Calculated properties

r²SCAN run on Fe2CrVO6 in R3 finished: maximum local magnetic moment = 3.73 μB, μ0M = 0.59 T, energy of the lowest non-ferromagnetic order relative to the ferromagnetic state = -63 meV per magnetic atom
r²SCAN run on orthorhombic OsCr2V3Si2 in Pmm2, without spin polarization finished: heat of formation = -0.43 eV atom⁻¹